- MgSbI2 (P-3m1): rev-vdW-DF2 ρ 4.74 g/cm³
- Sb2As2Se5I2 (C2): r²SCAN+rVV10 ρ 5.17 g/cm³, energy above the convex hull of competing phases 70 meV atom⁻¹, cohesive energy per atom 2.75 eV atom⁻¹
- PtPb3Bi (P42/mnm): r²SCAN+rVV10 ρ 12.60 g/cm³, energy above the convex hull of competing phases 4 meV atom⁻¹, cohesive energy per atom 3.75 eV atom⁻¹, DOS at EF 0.39 per eV per atom
- Cs2Ag3BH4 (P3): r²SCAN+rVV10 ρ 4.55 g/cm³, energy above the convex hull of competing phases 50 meV atom⁻¹, cohesive energy per atom 2.90 eV atom⁻¹, DOS at EF 0.15 per eV per atom
- LiBeF3 (C2/c): r²SCAN+rVV10 ρ 2.75 g/cm³, energy above the convex hull of competing phases -6 meV atom⁻¹, cohesive energy per atom 5.05 eV atom⁻¹
- cubic disodium sulfide: r²SCAN ρ 1.88 g/cm³, energy above the convex hull of competing phases -602 meV atom⁻¹, cohesive energy per atom 2.98 eV atom⁻¹; vs lab value: density = 1.856 g/cm³ (293 K), cohesive energy = 208 kcal/mol (298 K)
- ilmenite magnesium titanium trioxide: vdW-DF3-opt2 ρ 3.88 g/cm³, energy above the convex hull of competing phases -25 meV atom⁻¹; vs lab value: density = 3.896 g/cm³ (geikielite, ilmenite type, 299 K, X-ray diffraction)
- yttrium nickelate (YNiO3) (C2/m): r²SCAN+U ρ 6.14 g/cm³, DOS at EF 0.019 per eV per atom
- Ti2O3(OH)2·2H2O (P-1): r²SCAN ρ 2.66 g/cm³, energy above the convex hull of competing phases 46 meV atom⁻¹, cohesive energy per atom 4.80 eV atom⁻¹
- CsSb(CO3)F2 (P21): r²SCAN ρ 3.87 g/cm³, energy above the convex hull of competing phases -6 meV atom⁻¹, cohesive energy per atom 4.65 eV atom⁻¹
- LaYSi4 (P6/mmm): r²SCAN ρ 4.64 g/cm³, DOS at EF 0.432 per eV per atom
- LuNi (Pnma): r²SCAN ρ 10.53 g/cm³, energy above the convex hull of competing phases -48 meV atom⁻¹, cohesive energy per atom 4.94 eV atom⁻¹, DOS at EF 0.58 per eV per atom
- molybdenum sulfoselenide (MoSeS) (P3m1): r²SCAN+rVV10 ρ 5.94 g/cm³, energy above the convex hull of competing phases 44 meV atom⁻¹, cohesive energy per atom 4.74 eV atom⁻¹, DOS at EF 0.05 per eV per atom
- YPt5 (F-43m): r²SCAN ρ 16.96 g/cm³, cohesive energy per atom 6.09 eV atom⁻¹, DOS at EF 0.849 per eV per atom
- SrGaAl (Pnma): r²SCAN ρ 4.26 g/cm³, energy above the convex hull of competing phases 17 meV atom⁻¹, cohesive energy per atom 3.18 eV atom⁻¹, DOS at EF 0.13 per eV per atom
- SrLaTe2 (P4/nmm): PBE ρ 5.61 g/cm³, energy above the convex hull of competing phases 20 meV atom⁻¹, cohesive energy per atom 4.32 eV atom⁻¹, DOS at EF 0.37 per eV per atom
- RbAsSe2 (Pbcm): r²SCAN+rVV10 ρ 4.25 g/cm³, cohesive energy per atom 3.03 eV atom⁻¹
- TlSeCN (P4/nmm): r²SCAN+rVV10 ρ 5.45 g/cm³, energy above the convex hull of competing phases 324 meV atom⁻¹, cohesive energy per atom 4.26 eV atom⁻¹; vs lab value: TlSeCN (phase not stated): density = 5.64 g/cm³ (293 K)
- AgLa2O4 (I4/mmm): r²SCAN ρ 7.00 g/cm³, cohesive energy per atom 5.89 eV atom⁻¹, DOS at EF 0.078 per eV per atom
- Th2PoTe (P4/mmm): r²SCAN+rVV10 ρ 11.30 g/cm³, cohesive energy per atom 5.52 eV atom⁻¹
- CeRh (Cmcm): r²SCAN ρ 9.34 g/cm³, energy above the convex hull of competing phases -62 meV atom⁻¹, cohesive energy per atom 5.50 eV atom⁻¹, DOS at EF 1.42 per eV per atom
- Li3TiS3Br (Pmm2): r²SCAN+rVV10 ρ 2.95 g/cm³, energy above the convex hull of competing phases 36 meV atom⁻¹, cohesive energy per atom 4.13 eV atom⁻¹
- UBeB12 (F-43m): r²SCAN ρ 5.94 g/cm³, energy above the convex hull of competing phases 60 meV atom⁻¹, cohesive energy per atom 6.17 eV atom⁻¹, DOS at EF 0.12 per eV per atom
- KPd2As2 (C2/m): r²SCAN+rVV10 ρ 5.82 g/cm³, energy above the convex hull of competing phases 1 meV atom⁻¹, cohesive energy per atom 3.69 eV atom⁻¹, DOS at EF 0.28 per eV per atom
- HfTiCH2 (P3m1): r²SCAN ρ 8.61 g/cm³, energy above the convex hull of competing phases 28 meV atom⁻¹, cohesive energy per atom 5.50 eV atom⁻¹, DOS at EF 0.15 per eV per atom
- ZrIBr (C2/m): r²SCAN+rVV10 ρ 5.70 g/cm³, energy above the convex hull of competing phases -3 meV atom⁻¹, cohesive energy per atom 4.25 eV atom⁻¹
- orthorhombic ZnSnN2 (Pna21): r²SCAN+rVV10 ρ 6.59 g/cm³, energy above the convex hull of competing phases -107 meV atom⁻¹, cohesive energy per atom 3.84 eV atom⁻¹
- Yb2IrIn8 (P4/mmm): r²SCAN ρ 9.39 g/cm³, energy above the convex hull of competing phases 1 meV atom⁻¹, cohesive energy per atom 3.23 eV atom⁻¹, DOS at EF 0.37 per eV per atom
- spinel Y2CdSe4: r²SCAN+rVV10 ρ 5.05 g/cm³, energy above the convex hull of competing phases 3 meV atom⁻¹, cohesive energy per atom 4.74 eV atom⁻¹
- CsBiSbF7 (P1): r²SCAN ρ 5.07 g/cm³, energy above the convex hull of competing phases 35 meV atom⁻¹, cohesive energy per atom 3.83 eV atom⁻¹
- Cs2Cu2SnTe4 (C222): r²SCAN+rVV10 ρ 5.66 g/cm³, energy above the convex hull of competing phases 72 meV atom⁻¹, cohesive energy per atom 3.14 eV atom⁻¹
- gamma-germanium(II) selenide (P63mc): r²SCAN+rVV10 ρ 5.31 g/cm³, energy above the convex hull of competing phases -17 meV atom⁻¹, cohesive energy per atom 3.62 eV atom⁻¹; vs lab value: GeSe (Pnma): cohesive energy = 642 kJ/mol (heats of formation); GeSe (orthorhombic, Pnma): density = 5.52 g/cm³